Simulation summary

With r2SCAN, we obtain for an O atom (bonded to 2 In, 1 Ga and 1 Zn; to 3 In, 1 Ga and 1 Zn without the defect; 3.96 Å from the defect) at an O vacancy holding one H (charge -1; as H on metal; the missing O was bonded to 1 In, 1 Ga and 2 Zn; nearest metals Ga at 1.7 Å, Zn at 2.0 Å, Zn at 2.4 Å, In at 3.1 Å and Ga at 3.2 Å) in a-InGaZnO$_4$ (remark: such values missed their lab check; a learned potential made the glass; it may ionize in a larger cell; metals trap two of the electrons, and in HSE06 such forms are almost never as stable as charge +1) a quadrupole coupling C_Q of ¹⁷O of 1.77 MHz and a field-gradient asymmetry η of 0.72.
With HSE06 on r²SCAN geometries, we obtain for an O atom (bonded to 1 Ga and 2 Zn at 1.81 to 2.02 Å) in amorphous In-Ga-Zn oxide (In:Ga:Zn = 1:1:4) (defect-free, quenched sample 2) (remark: such values missed their lab check; a learned potential made the glass) a quadrupole coupling C_Q of ¹⁷O of -4.47 MHz.
With LAK on r²SCAN geometries, we obtain for an O atom (bonded to 3 In and 1 Ga; 2.85 Å from the defect) at interstitial H (charge +1; as a hydroxyl; nearest metals In at 2.4 Å, In at 2.5 Å, In at 2.6 Å, Ga at 3.1 Å and In at 3.1 Å) in amorphous In-Ga-Zn-O (In:Ga:Zn = 3:1:1) (remark: such values missed their lab check; a learned potential made the glass; the sign means little, as η is near 1) a quadrupole coupling C_Q of ¹⁷O of -1.46 MHz.
Calculations on an O atom (bonded to 1 Ga and 2 Zn; 3.26 Å from the defect) at an O vacancy (charge 0; the missing O was bonded to 1 Ga and 2 Zn; nearest metals Ga at 1.6 Å, Zn at 1.6 Å, Zn at 1.7 Å, Zn at 3.2 Å and Ga at 3.3 Å) in a-GaZnO (Ga:Zn = 1:5) with HSE06 on r²SCAN geometries (remark: such values missed their lab check; a learned potential made the glass; the sign means little, as η is near 1) yield a quadrupole coupling C_Q of ¹⁷O of 4.92 MHz.
With r²SCAN with semicore states, we obtain for an O atom (bonded to 4 In at 2.03 to 2.19 Å) in amorphous In-Ga oxide (In:Ga = 3:1) (defect-free, quenched sample 2) (remark: such values missed their lab check; a learned potential made the glass) a quadrupole coupling C_Q of ¹⁷O of 1.92 MHz.
With r2SCAN, we obtain for an O atom (bonded to 2 In and 2 Zn; 3.39 Å from the defect) at an O vacancy holding one H (charge +1; as H on metal; the missing O was bonded to 3 In and 1 Zn; nearest metals In at 1.9 Å, Zn at 2.0 Å, In at 2.5 Å, In at 3.1 Å and Zn at 3.5 Å) in amorphous In-Ga-Zn-O (In:Ga:Zn = 4:2:3) (remark: such values missed their lab check; a learned potential made the glass) a quadrupole coupling C_Q of ¹⁷O of -2.13 MHz and a field-gradient asymmetry η of 0.37.
Calculations on an O atom (bonded to 2 In and 2 Zn; 2.96 Å from the defect) at interstitial H (charge +1; as a hydroxyl; nearest metals Zn at 2.4 Å, In at 2.8 Å, Zn at 2.8 Å, Zn at 2.8 Å and In at 2.9 Å) in a-InZnO (In:Zn = 1:5) with HSE06 on r²SCAN geometries (remark: such values missed their lab check; a learned potential made the glass; includes a lasting rearrangement of the glass) yield a quadrupole coupling C_Q of ¹⁷O of 1.27 MHz.
Calculations on an O atom (bonded to 3 In and 1 Zn; 2.69 Å from the defect) at an O vacancy holding one H (charge +1; as H on metal; the missing O was bonded to 3 In and 1 Zn; nearest metals In at 1.9 Å, In at 2.5 Å, In at 2.5 Å, Zn at 2.6 Å and In at 3.3 Å) in amorphous In-Ga-Zn-O (In:Ga:Zn = 5:1:3) with HSE06 on r²SCAN geometries (remark: such values missed their lab check; a learned potential made the glass; includes a lasting rearrangement of the glass) yield a quadrupole coupling C_Q of ¹⁷O of 3.10 MHz.
Calculations on an O atom (bonded to 3 Ga; 3.28 Å from the defect) at interstitial H (charge -1; as H on metal; nearest metals Ga at 1.6 Å, In at 2.5 Å, Ga at 3.0 Å, Ga at 3.2 Å and Ga at 3.5 Å) in a-InGaO (In:Ga = 1:5) with HSE06 on r²SCAN geometries (remark: such values missed their lab check; a learned potential made the glass; usually not the lowest form at this charge) yield a quadrupole coupling C_Q of ¹⁷O of 4.98 MHz.
With r2SCAN, we obtain for an O atom (bonded to 3 In and 1 Zn; 3.56 Å from the defect) (the lower in coupling of 2 such) at an O vacancy (charge +2; the missing O was bonded to 3 In; nearest metals In at 2.4 Å, In at 2.6 Å, In at 2.9 Å, In at 2.9 Å and Zn at 3.2 Å) in amorphous In-Ga-Zn oxide (In:Ga:Zn = 10:1:1) (remark: such values missed their lab check; a learned potential made the glass) a quadrupole coupling C_Q of ¹⁷O of -1.65 MHz and a field-gradient asymmetry η of 0.73.
Calculations on an O atom (bonded to 1 In and 2 Ga; 3.62 Å from the defect) at an O vacancy holding one H (charge -1; as H on metal; the missing O was bonded to 1 In and 2 Ga; nearest metals In at 1.5 Å, Ga at 1.7 Å, Ga at 2.7 Å, Ga at 3.5 Å and In at 3.7 Å) in amorphous In-Ga oxide (In:Ga = 1:1) with r2SCAN (remark: such values missed their lab check; a learned potential made the glass; metals trap two of the electrons, and in HSE06 such forms are almost never as stable as charge +1) yield a quadrupole coupling C_Q of ¹⁷O of 5.54 MHz and a field-gradient asymmetry η of 0.08.
With LAK on r²SCAN geometries, we obtain for an O atom (bonded to 1 In and 2 Ga; 2.63 Å from the defect) at interstitial H (charge -1; as H on metal; nearest metals Ga at 1.6 Å, In at 2.5 Å, In at 2.7 Å, Ga at 3.2 Å and Ga at 3.3 Å) in amorphous In-Ga-Zn-O (In:Ga:Zn = 3:2:1) (remark: such values missed their lab check; a learned potential made the glass; usually not the lowest form at this charge; includes a lasting rearrangement of the glass) a quadrupole coupling C_Q of ¹⁷O of 4.55 MHz.
Calculations on an O atom (bonded to 2 In and 1 Ga; 2.78 Å from the defect) at an O vacancy (charge 0; the missing O was bonded to 4 In; nearest metals In at 1.9 Å, In at 2.1 Å, In at 2.2 Å, Ga at 3.3 Å and In at 3.6 Å) in amorphous In-Ga oxide (In:Ga = 1:2) with r2SCAN (remark: such values missed their lab check; a learned potential made the glass) yield a quadrupole coupling C_Q of ¹⁷O of 5.57 MHz and a field-gradient asymmetry η of 0.05.
Calculations on an O atom (bonded to 4 In; 2.60 Å from the defect) at interstitial H (charge -1; as H on metal; nearest metals In at 1.8 Å, In at 2.0 Å, In at 2.2 Å, In at 3.0 Å and In at 3.4 Å) in amorphous In2O3 with HSE06 on r²SCAN geometries (remark: such values missed their lab check; a learned potential made the glass; usually not the lowest form at this charge; includes a lasting rearrangement of the glass) yield a quadrupole coupling C_Q of ¹⁷O of -1.35 MHz.
Calculations on an O atom (bonded to 3 In and 1 Zn; 3.39 Å from the defect) at interstitial H (charge +1; as a hydroxyl; nearest metals Ga at 2.3 Å, Zn at 2.5 Å, In at 2.7 Å, Ga at 2.7 Å and Zn at 2.8 Å) in amorphous In-Ga-Zn-O (In:Ga:Zn = 2:1:1) with HSE06 on r²SCAN geometries (remark: such values missed their lab check; a learned potential made the glass) yield a quadrupole coupling C_Q of ¹⁷O of -1.53 MHz.
Calculations on an O atom (bonded to 1 In, 1 Ga and 1 Zn at 1.82 to 2.10 Å) in amorphous In-Ga-Zn-O (In:Ga:Zn = 1:2:1) (melt-quench model no. 3, without defects) with r2SCAN (remark: such values missed their lab check; a learned potential made the glass) yield a quadrupole coupling C_Q of ¹⁷O of 4.58 MHz and a field-gradient asymmetry η of 0.66.
With LAK on r²SCAN geometries, we obtain for an O atom (neighbours Ga at 1.90 Å (which has 4 O), Ga at 1.92 Å (4 O), Zn at 2.02 Å (4 O), Zn at 2.23 Å (5 O); 2.69 Å from the defect) at an O vacancy holding one H (charge +1; as H on metal; the missing O was bonded to 2 Ga and 1 Zn; nearest metals Ga at 1.8 Å, Zn at 2.2 Å, Ga at 2.8 Å, Ga at 3.1 Å and Ga at 3.3 Å) in a-GaZnO (Ga:Zn = 2:1) (remark: such values missed their lab check; a learned potential made the glass) a quadrupole coupling C_Q of ¹⁷O of 2.36 MHz and a field-gradient asymmetry η of 0.50.
With r2SCAN, we obtain for an O atom (bonded to 2 In, 1 Ga and 1 Zn at 2.02 to 2.31 Å) in amorphous In-Ga-Zn-O (In:Ga:Zn = 1:3:2) (melt-quench model no. 1, without defects) (remark: such values missed their lab check; a learned potential made the glass) a quadrupole coupling C_Q of ¹⁷O of 3.16 MHz and a field-gradient asymmetry η of 0.84.
With r2SCAN, we obtain for an O atom (bonded to 1 In, 1 Ga and 2 Zn; 3.09 Å from the defect) at an O vacancy (charge 0; the missing O was bonded to 1 Ga and 3 Zn; nearest metals Zn at 1.5 Å, Zn at 1.6 Å, Zn at 1.9 Å, Ga at 2.6 Å and Zn at 3.1 Å) in amorphous In-Ga-Zn-O (In:Ga:Zn = 1:3:6) (remark: such values missed their lab check; a learned potential made the glass; includes a lasting rearrangement of the glass) a quadrupole coupling C_Q of ¹⁷O of -1.74 MHz and a field-gradient asymmetry η of 0.85.
Calculations on an O atom (bonded to 1 In and 2 Zn; 3.12 Å from the defect) at interstitial H (charge +1; as a hydroxyl; nearest metals Zn at 2.4 Å, Zn at 2.6 Å, Zn at 2.6 Å, Zn at 2.6 Å and Zn at 2.7 Å) in amorphous In-Zn oxide (In:Zn = 1:2) with r2SCAN (remark: such values missed their lab check; a learned potential made the glass; the structure isn't a minimum in HSE06) yield a quadrupole coupling C_Q of ¹⁷O of 4.36 MHz and a field-gradient asymmetry η of 0.76.
With LAK on r²SCAN geometries, we obtain for an O atom (bonded to 1 In and 3 Zn; 2.64 Å from the defect) at an O vacancy holding one H (charge -1; as H on metal; the missing O was bonded to 1 In and 3 Zn; nearest metals Zn at 2.0 Å, Zn at 2.1 Å, Zn at 2.4 Å, In at 2.5 Å and Zn at 3.1 Å) in a-InZnO (In:Zn = 1:3) (remark: such values missed their lab check; a learned potential made the glass; it may ionize in a larger cell; metals trap two of the electrons, and in HSE06 such forms are almost never as stable as charge +1; includes a lasting rearrangement of the glass) a quadrupole coupling C_Q of ¹⁷O of 4.63 MHz.
With LAK on r²SCAN geometries, we obtain for an O atom (bonded to 2 In, 1 Ga and 1 Zn; 2.89 Å from the defect) at interstitial H (charge -1; as H on metal; nearest metals Zn at 1.6 Å, In at 2.3 Å, In at 2.6 Å, Ga at 3.4 Å and In at 3.6 Å) in amorphous In-Ga-Zn-O (In:Ga:Zn = 2:2:1) (remark: such values missed their lab check; a learned potential made the glass; usually not the lowest form at this charge; the sign means little, as η is near 1) a quadrupole coupling C_Q of ¹⁷O of 1.79 MHz.
Calculations on an O atom (bonded to 2 In and 1 Ga; 3.27 Å from the defect) at an O vacancy (charge +2; the missing O was bonded to 3 In and 1 Zn; nearest metals Zn at 1.9 Å, In at 1.9 Å, In at 2.6 Å, In at 2.9 Å and In at 3.0 Å) in amorphous In-Ga-Zn oxide (In:Ga:Zn = 3:1:2) with LAK on r²SCAN geometries (remark: such values missed their lab check; a learned potential made the glass) yield a quadrupole coupling C_Q of ¹⁷O of 3.38 MHz.
Calculations on an O atom (bonded to 3 In and 1 Zn; 2.76 Å from the defect) at an O vacancy holding one H (charge +1; as H on metal; the missing O was bonded to 2 In and 1 Zn; nearest metals Zn at 1.8 Å, In at 2.0 Å, In at 2.3 Å, In at 3.3 Å and Zn at 3.5 Å) in amorphous In-Ga-Zn oxide (In:Ga:Zn = 2:1:3) with LAK on r²SCAN geometries (remark: such values missed their lab check; a learned potential made the glass; the sign means little, as η is near 1) yield a quadrupole coupling C_Q of ¹⁷O of -0.73 MHz.